crystal & symmetry & case & theory & remark & result \\
\hline
a Ga dangling bond (backed by three N) near the interface of SiO2 on the polar faces of GaN & - & 0.7 Å into the GaN from interface 1, the Ga face, (0001), of GaN against SiO2, total charge 0, reaction: Ga• + H2O → Ga-OH + H & RPBE & one path at one site in one model; the released atom ends up bonded, not free; the end is hardly a minimum; the end differs between HSE06 and r2SCAN; not checked against measurements & final-state energy on the reaction path, measured from the unreacted neutral dangling bond and isolated H$_{2}$O 1.05 eV \\
pair of neutral K and Mo atoms in vacuum & - & lowest electronic state found, relative to the separate atoms & scalar-relativistic r2SCAN & not checked against measurements & two-body interaction energy at 0.6 Å separation 830.8 eV; two-body interaction energy at 0.7 Å separation 507.9 eV; two-body interaction energy at 0.8 Å separation 314.6 eV; two-body interaction energy at 0.9 Å separation 194.2 eV; two-body interaction energy at 1 Å separation 124.4 eV; two-body interaction energy at 1.1 Å separation 82.27 eV \\
AlNi & Pm$\bar{3}$m & in tension along [110], other stresses relaxed & DFT (r2SCAN) & past the first instability in r2SCAN & lateral strain ε$_{lat}$ normal to the plane containing the load axis and [001] at 10% longitudinal tensile strain 0.9 %; lateral strain ε$_{lat}$ normal to the plane containing the load axis and [001] at 12.5% longitudinal tensile strain 0.9 %; lateral strain ε$_{lat}$ normal to the plane containing the load axis and [001] at 15% longitudinal tensile strain 1.0 %; lateral strain ε$_{lat}$ normal to the plane containing the load axis and [001] at 17.5% longitudinal tensile strain 0.9 %; lateral strain ε$_{lat}$ normal to the plane containing the load axis and [001] at 20% longitudinal tensile strain 0.8 %; lateral strain ε$_{lat}$ normal to the plane containing the load axis and [001] at 22.5% longitudinal tensile strain 0.7 % \\
wurtzite AlN & P63mc & Au on Al's site, charge -2, no free-carrier scattering, averaged over directions & HSE06 (partly with r2SCAN force constants) + T-matrix and Boltzmann transport & the same calculation in r2SCAN missed its lab check on dopants that give free carriers; the defect's scattering is probably a little low; may not be converged in the phonon mesh; from a small supercell, whose images affect the defect strongly & κ$_{ph}$ (T = 300 K, n$_{def}$ = 1 × 10¹⁷ cm⁻³) 337 W/m-K; κ$_{L}$ at 300 K with 1 × 10¹⁸ defects/cm³ 320 W/m-K; lattice heat conductivity for 1 × 10¹⁹ defects per cubic centimeter at 300 K 262 W/m-K; lattice thermal conductivity at 300 K for a defect concentration of 1 × 10²⁰ cm⁻³ 117 W/m-K; lattice thermal conductivity at 300 K for a defect concentration of 1 × 10²¹ cm⁻³ 24.4 W/m-K \\
the gas-phase reaction AsH2(NEtMe) → AsH3 + MeN=CHMe & - & - & r2SCAN-D4//ωB97M-V & not checked against measurements & ΔH‡ (298 K), one step 228.8 kJ/mol \\
amorphous In-Ga-Zn oxide (In:Ga:Zn = 1:2:1) & - & In atom (bonded to 5 O; 2.56 Å from the defect) at interstitial H (charge +1; as a hydroxyl; nearest metals Ga at 2.4 Å, In at 2.6 Å, In at 2.7 Å, In at 2.9 Å and In at 3.0 Å) & DFT (r2SCAN) & not checked against measurements; a learned potential made the glass; without the cell's charged background, about 0.2 eV higher per unit of positive charge; with the core hole its sign may differ & initial-state indium 1s core-electron binding energy minus its mean value in the film without defects -0.02 eV; initial-state In 1s core-level binding energy shift relative to the same atom in the defect-free structure -0.05 eV \\
H/Si(100)-(2×1) with one H at each end of every dimer & - & reaction Si-H* + SiH3(NSi2H6) → Si-NSi2H6* + SiH4 (ligand's swap with surface hydrogen), 1.18 nm² cell & r2SCAN+rVV10 & the saddle covers only part of the step & change in outward dipole moment per cell from the initial surface to the transition state 0.30 e Å; Hirshfeld atomic charge q of the H reaction center at the transition state -0.10 e; Hirshfeld atomic charge q of the N reaction center at the transition state -0.28 e \\
organosilicate glass (SiCOH) with one methyl group to three Si (modelled as Si30C10O55H30) & - & reaction Si-CH3 + H2 → Si-H + CH4 of one molecule with one Si-CH3 bond, at one 1.84 Å bond picked for a low transition state, with the attacked Si bonded to 3 O and 1 C, and the leaving C to 3 H and 1 Si at angles of 109°, 110° and 115° to the bond & r2SCAN+rVV10 & not checked against measurements; the glass is a bond-switching model & insertion energy of the intact molecule from the gas phase to a site beside the bond in the empty glass -0.07 eV \\